Calculations on the (F_O–Li_Zn) defect complex in InGaZnO4 (space group P2/m) (Ga and Zn ordered in rows, charge +1, spin 1/2, on the O site with 3 In and 1 Zn at a mean 2.12 Å, about Cs symmetry, nucleus: Zn with 4 O at 1.93 to 1.98 Å, 2.53 Å from the atom with the most spin) with PBEsol on HSE06 geometries yield an eQV_zz/h (⁶⁷Zn) of -7.02 MHz and an atomic spin population (Voronoi partitioning) of 0.032 electrons.
With r²SCAN, we obtain for the (B_Si–Na_i) defect complex in alpha-quartz SiO2 (space group P3221) (charge 0, atom: O with 1 B at 1.51 Å, 1 Si at 1.60 Å and 1 Na at 2.20 Å, 1.5 Å from the defect) an O Bader charge q (ground state) of -1.62 e and a Bader charge difference Δq of O (defective minus pristine crystal) of 0.01 e.